First-principles data

| compound | symmetry | functional | result |
|---|---|---|---|
| Ni3Ag5 | P2/m, no. 10 | r2SCAN | mean radius of the first coordination shell around the nickel site 2.660 Å |
| GaScO3 | Pmn21, no. 31 | HSE06 | CBM effective mass 0.87 m₀ |